{"formula": "a shorted capacitor of wurtzite Al0.67Sc0.33N (0001) between Hf-ended HfN(111) electrodes", "case": "8 cation planes thick, ordered alloy with zigzag chains of the rarer cation, rock-salt HfN strained to fit the film, abrupt single-domain model, at the interface that the polarization points away from", "xc": "r²SCAN+rVV10", "remark": "not checked against measurements", "density of atomic contacts across the interface between film-side N and electrode-side Hf [per nm²]": 10.9, "shortest distance from a film nitrogen atom to an electrode hafnium atom [Å]": 2.08, "⟨d⟩ of N(film)–Hf(electrode) contacts [Å]": 2.12, "density of atomic contacts across the interface between film-side Sc and electrode-side Hf [per nm²]": 10.9, "shortest distance from a film scandium atom to an electrode hafnium atom [Å]": 3.18, "⟨d⟩ of Sc(film)–Hf(electrode) contacts [Å]": 3.19}
{"formula": "shorted parallel-plate capacitor made of (0001)-oriented WZ AlN and (111)-oriented, hafnium-terminated HfN electrodes", "case": "8 cation planes thick, rock-salt HfN strained to fit the film, abrupt single-domain model, at the interface that the polarization points away from", "xc": "r²SCAN+rVV10", "remark": "not checked against measurements", "density of atomic contacts across the interface between film-side N and electrode-side Hf [per nm²]": 36.0, "shortest distance from a film nitrogen atom to an electrode hafnium atom [Å]": 2.47, "⟨d⟩ of N(film)–Hf(electrode) contacts [Å]": 2.47, "density of atomic contacts across the interface between film-side Al and electrode-side Hf [per nm²]": 36.0, "shortest distance from a film aluminum atom to an electrode hafnium atom [Å]": 2.95, "⟨d⟩ of Al(film)–Hf(electrode) contacts [Å]": 2.95}